crystal & space group & system & functional & remark & result \\
\hline
GeCl3(NH3)⁺ formation from gas-phase GeCl4(NH3) (e⁻ + GeCl4(NH3) → GeCl3(NH3)⁺ + Cl + 2e⁻) & - & - & ωB97M-V//ωB97X-D3(BJ) & not checked against measurements & thermochemical threshold energy at 0 K 9.84 eV \\
the gas-phase reaction ZnCl(Me-amd) → Zn(Me-amd) + Cl & - & Me-amd: N,N'-dimethylacetamidinato & PBE0-D3(BJ) & - & Zn-Cl distance to the leaving ligand in the reactant 2.107 Å; total Wiberg-Mayer bond order to the leaving ligand 0.46; relaxed force constant of the bond that breaks 230 N/m; Bader charge on the leaving ligand in the reactant -0.62 e; electronic dissociation energy to unrelaxed fragments 459 kJ/mol \\
bare Mo(110) & - & C atom (bonded to 3 H and C) of intact adsorbed BuNH2, coverage 0.89 per nm² & r2SCAN ΔSCF on r2SCAN+rVV10 geometries & not checked against measurements; the hole is probably overscreened in this small cell & core-level C 1s binding-energy shift (relative to C bonded to 3 H and C in gaseous BuNH2, after adding the adsorbate-free surface's work function) -0.96 eV; final-state (screening) part of the C 1s shift (relative to C bonded to 3 H and C in gaseous BuNH2, after adding the adsorbate-free surface's work function) -1.92 eV \\
SiHCH3(a) → SiCH3(a) + H(a) on the Ni(111) facet & - & - & rev-vdW-DF2 & not checked against measurements & reaction energy (each species adsorbed separately) -0.36 eV \\
complex of substitutional Sn_B and a neighboring H adatom in an isolated h-BN monolayer & - & - & dielectric-dependent range-separated hybrid r2SCAN & - & most stable charge with Fermi level in mid gap 0.00 e; highest stable charge 1 e; lowest stable charge -1 e \\
a Si dangling bond (backed by three C) near the interface of nitrided SiO2 on the polar faces of 4H-SiC & - & 0.7 Å into the 4H-SiC from interface 1, the Si face, (0001), of 4H-SiC against nitrided SiO2, total charge 0, reaction: Si• + HF → Si-F + H & r2SCAN+rVV10 & one path at one site in one model; not checked against measurements & energy of the transition state relative to the neutral dangling bond alone and HF in the gas 0.74 eV; reaction energy from separated reactants to separated products -0.68 eV \\
gas-phase reaction Si(SiH3)(NMe2)3 → Si(SiH3)(NMe2)2 + NMe2 & - & - & r2SCAN-D4//PBE0-D3(BJ) & not checked against measurements & bond dissociation enthalpy at 298 K 349.0 kJ/mol \\
carbon & #227 & point defect F_C, total magnetic moment 1 μB for q = 0 and 2 μB for q = -1 & DD-r2SCAN & may be a broken-symmetry spin state; such values missed their lab check & relaxation energy (charge 0, from the geometry of charge -1) 0.09 eV; Huang Rhys factor (charge 0, from the geometry of charge -1) 1.4; effective phonon energy (charge 0, along the 0/-1 configuration coordinate) 64 meV; relaxation energy (charge -1, from the geometry of charge 0) 0.08 eV; Huang Rhys factor (charge -1, from the geometry of charge 0) 1.3; effective phonon energy (charge -1, along the 0/-1 configuration coordinate) 63 meV \\